Computed values

r2SCAN meta-GGA gives Sb on W's site in amorphous W64B20N16 (mean over sites) (remark: not checked against measurements; a learned potential made the glass; other atoms move most in some hops; some hops don't start from their lowest state; only 2 sites gave a value; sites were chosen for an easy hop of the host's atom) a ΔE‡ for the hop into a neighboring W vacancy of 0.20 eV.

PBEsol on r2SCAN geometries gives Bi substituted at the W position in non-crystalline W₃₆Si₁₄N₅₀ (average over sites) (remark: not checked against measurements; a learned potential made the glass; some hops don't start from their lowest state; sites were chosen for an easy hop of the host's atom) a ΔE‡ for the hop into a neighboring W vacancy of 1.02 eV.